DFT results

| Compound | Symmetry | Functional | Result | experimental value |
|---|---|---|---|---|
| Al4U | Imma, No. 74 | r2SCAN | shear modulus 62.5 GPa; Young's modulus 151 GPa; Poisson ratio 0.21; density 6.04 g/cm³; hydrostatic bulk modulus 86.4 GPa; universal anisotropy index 0.15 | density = 6 g/cm³ (293 K) |
| CrNi6Ta | Pmm2, No. 25 | r2SCAN | volume 11.5 Å³ per atom | - |
| Ni5Si3 | Cmmm | r2SCAN | mean interband ε2 from 800 to 2500 nm 17 | - |
| Cu3Ga | Imm2, No. 44 | r2SCAN | nearest neighbours (Cu–Cu) 2.54 Å; nearest neighbours (Cu–Ga) 2.54 Å | - |
| BaSe4Sn2Tl2 | C2/m, No. 12 | r2SCAN+rVV10 | mean Bader charge (Tl) 0.52 e; mean Bader charge (Ba) 1.41 e; mean Bader charge (Sn) 0.72 e; mean Bader charge (Se) -0.97 e | - |
| MgZr6Te2 | P-62m | r2SCAN | nearest neighbours (Mg–Zr) 2.76 Å; nearest neighbours (Zr–Te) 2.93 Å | - |
| Br6CaK2Mg | P21/c, No. 14 | r2SCAN+rVV10 | electrons per atom (filled shells, K 3p) 6.0; band centre from the valence band top (filled shells, K 3p) -11.53 eV; electrons per atom (filled shells, Br 4p) 5.8; band centre from the valence band top (filled shells, Br 4p) -0.98 eV | - |
| AlCuSe4Si | I-4, No. 82 | r2SCAN | bulk modulus 46 GPa | - |
| Ga4RhRu3 | Pmmm, No. 47 | r2SCAN | elastic constant (C11) 344 GPa; elastic constant (C12) 164 GPa; elastic constant (C13) 162 GPa; elastic constant (C22) 363 GPa; elastic constant (C23) 143 GPa; elastic constant (C33) 363 GPa | - |
| CaAuGaAl | Amm2 | r2SCAN | width of hyperbolic range 0.00 eV; mean interband ε2 from 800 to 2500 nm 25 | - |
| Br6HgNi2 | P-31m, No. 162 | r2SCAN+U+rVV10 shifted to the HSE06 gap | refractive index at 589 nm (across c) 2.25; refractive index at 589 nm (along c) 2.15 | - |
| C6H8ClNO | P21/c, No. 14 | r2SCAN+rVV10 | nearest neighbours (H–O) 0.99 Å; nearest neighbours (H–N) 1.04 Å; nearest neighbours (C–H) 1.08 Å; nearest neighbours (C–N) 1.34 Å; nearest neighbours (H–Cl) 2.03 Å | - |
| AsHf4Ni | I422, No. 97 | r2SCAN | plasma frequency 2.91 eV; rms Fermi velocity 2.36 ×10⁵ m/s; resistivity times mean free path 15.3 ×10⁻¹⁶ Ω m²; lowest plasma frequency 2.60 eV; highest plasma frequency 3.46 eV; resistivity times mean free path along best axis 12.6 ×10⁻¹⁶ Ω m² | - |
| C16H18S2 | P-1, No. 2 | r2SCAN+rVV10 | elastic constant (C11) 16.0 GPa; elastic constant (C12) 8.3 GPa; elastic constant (C13) 6.8 GPa; elastic constant (C22) 18.5 GPa; elastic constant (C23) 8.0 GPa; elastic constant (C33) 37.9 GPa | - |
| RbGeSbS4 | P21/c | r2SCAN+rVV10 | energy of formation -0.71 eV per atom | - |
| Cs2Pt3Se4 | Fmmm, No. 69 | r2SCAN+rVV10 | bulk modulus 28 GPa | - |
| KLiSe | P4/nmm, No. 129 | r2SCAN+SOC | valence spin splitting 0.00 meV; valence spin splitting coefficient α 0.00 eV Å; conduction spin splitting 0.00 meV; conduction spin splitting coefficient α 0.00 eV Å | - |
| C30H24MnN4O8 | P-1 | r2SCAN+rVV10 | volume 9.6 Å³ per atom | - |
| La2Co3 | Cmce | r2SCAN | interband ε2 (0.5 eV) 51; interband ε2 (0.75 eV) 42; interband ε2 (1 eV) 35; interband ε2 (1.25 eV) 30; interband ε2 (1.5 eV) 29; interband ε2 (2 eV) 28 | - |
| RbKCoBr4 | P21/m | HSE06 | theoretical band gap 4.24 eV | - |
| PSe2Sn6Te3 | C2/m, No. 12 | r2SCAN+rVV10 | band centre from the Fermi level (filled shells, Te 5s) -11.41 eV; electrons per atom (filled shells, Te 5p) 4.3; band centre from the Fermi level (filled shells, Te 5p) -2.93 eV; electrons per atom (filled shells, Se 4p) 4.5; band centre from the Fermi level (filled shells, Se 4p) -3.31 eV | - |
| AlGa2LaPd4 | R-3m, No. 166 | r2SCAN | interband ε2 (0.5 eV) 90; interband ε2 (0.75 eV) 42; interband ε2 (1 eV) 30; interband ε2 (1.25 eV) 25; interband ε2 (1.5 eV) 17; interband ε2 (2 eV) 8.1 | - |
| Ba2MgSb2 | Cmc21, No. 36 | r2SCAN+rVV10 | gap slope with pressure -38.7 meV/GPa; theoretical gap slope with log volume 1.24 eV; theoretical least direct gap slope with log volume 1.05 eV; hydrostatic bulk modulus 32.0 GPa | - |
| GaMg6Zn | I4/mmm, No. 139 | r2SCAN | mean Bader charge (Mg) 0.62 e; mean Bader charge (Zn) -1.63 e; mean Bader charge (Ga) -2.09 e | - |